Calculated properties

[r2SCAN+rVV10] Pb2PoTe (space group P4/mmm, tetragonal): G-modulus = 26 GPa, Young's modulus (Y) = 66 GPa
[r2SCAN] AlS (space group Imm2, orthorhombic): G-modulus = 23 GPa, Young's modulus (Y) = 56 GPa
[r2SCAN] LiSrCu2Sb2 (space group P-3m1, trigonal): G-modulus = 27 GPa, Young's modulus (Y) = 69 GPa
[r2SCAN] B2O3 (space group Cmcm, orthorhombic): G-modulus = 42 GPa, Young's modulus (Y) = 99 GPa; vs lab value: B2O3 (amorphous): Young's modulus = 17.5 GPa; B2O3 (amorphous, glass): shear modulus = 6.55 GPa (298 K)
[r2SCAN] V2RuSi (space group P4122): G-modulus = 134 GPa, Young's modulus (Y) = 340 GPa
[r2SCAN] Sc2AlC MAX phase: G-modulus = 62 GPa, Young's modulus (Y) = 151 GPa
[r2SCAN+U] CrTiO3 (space group Cc): G-modulus = 93 GPa, Young's modulus (Y) = 244 GPa
[r2SCAN] CdZnSe2 (space group P-4m2): G-modulus = 21 GPa, Young's modulus (Y) = 56 GPa
[r2SCAN] Sc2Rh4O9 (space group P-3c1): G-modulus = 83 GPa, Young's modulus (Y) = 222 GPa
[r2SCAN+rVV10] BiZn4Sb7O16 (space group Pm, monoclinic): G-modulus = 13 GPa, Young's modulus (Y) = 37 GPa
[r2SCAN+U] FeAsO4 (space group P2/c, monoclinic): G-modulus = 112 GPa, Young's modulus (Y) = 288 GPa
[r2SCAN+rVV10] CsCuAuNbTe4 (space group Pna21): G-modulus = 12 GPa, Young's modulus (Y) = 31 GPa
[r2SCAN] Li5Ag(PO4)2 (space group Pm, monoclinic): G-modulus = 38 GPa, Young's modulus (Y) = 97 GPa
[r2SCAN] YBeSi (space group P-6m2, hexagonal): G-modulus = 90 GPa, Young's modulus (Y) = 206 GPa
[r2SCAN+rVV10] defect chalcopyrite ZnIn2Te4: G-modulus = 18 GPa, Young's modulus (Y) = 45 GPa
[r2SCAN] 1T-PdS2 (space group P-3m1, trigonal): G-modulus = 19 GPa, Young's modulus (Y) = 48 GPa
[r2SCAN] Sn7Ir3O20 (space group Cmmm, orthorhombic): G-modulus = 94 GPa, Young's modulus (Y) = 247 GPa
[r2SCAN+U] CuRuO2 (space group P21/m): G-modulus = 41 GPa, Young's modulus (Y) = 114 GPa
[r2SCAN] K4Ag2InAlAs4 (space group C2/m, monoclinic): G-modulus = 16 GPa, Young's modulus (Y) = 41 GPa
[r2SCAN] Zr2CO (space group I4_1/amd, tetragonal): G-modulus = 137 GPa, Young's modulus (Y) = 338 GPa
[r2SCAN+U] Na2Ni5CoO12 (space group P2/m, monoclinic): G-modulus = 45 GPa, Young's modulus (Y) = 113 GPa
[r2SCAN] Mg4TiN4 (space group P-1): G-modulus = 76 GPa, Young's modulus (Y) = 190 GPa
[r2SCAN] Lu2Au3Al5 (space group Cmc2_1, orthorhombic): G-modulus = 57 GPa, Young's modulus (Y) = 146 GPa
[r2SCAN] Ca5Ga6O14 (space group Cmc2_1, orthorhombic): G-modulus = 41 GPa, Young's modulus (Y) = 109 GPa
[r2SCAN+U] V11SiO24 (space group P-1, triclinic): G-modulus = 128 GPa, Young's modulus (Y) = 323 GPa
[r2SCAN] Pd2Ga2Al (space group P-3m1, trigonal): G-modulus = 52 GPa, Young's modulus (Y) = 138 GPa
[r2SCAN+rVV10] HgZn2Te3 (space group Cc, monoclinic): G-modulus = 21 GPa, Young's modulus (Y) = 54 GPa
[r2SCAN] Ga8As7N (space group F-43m, cubic): G-modulus = 47 GPa, Young's modulus (Y) = 117 GPa
[r2SCAN+rVV10] B2NOF7 (space group P1, triclinic): G-modulus = 9 GPa, Young's modulus (Y) = 24 GPa
[r2SCAN] BaSr4MgSiTe4 (space group P4/nmm, tetragonal): G-modulus = 21 GPa, Young's modulus (Y) = 53 GPa
[r2SCAN] RbTeO3 (space group Fm-3m, cubic): G-modulus = 86 GPa, Young's modulus (Y) = 215 GPa
[r2SCAN+U] BaCu2O4 (space group Fmmm, orthorhombic): G-modulus = 29 GPa, Young's modulus (Y) = 76 GPa